First-principles data

## GeSiO4 (P21/c), (001) surface, 4.7 Å film
GGA-PBE results
ionization potential: 8.22 eV

## InAlN$_2$ (P3m1), point defect Si$_{Al}$ (site 1 of 2), 25% Si-doped
GGA-PBEsol results
lattice constant a: 3.300 Å
lattice constant c: 10.89 Å
average bond length at the dopant site (4 nearest neighbors): 1.908 Å
atomic volume change ΔΩ/Ω$_0$: -0.263 %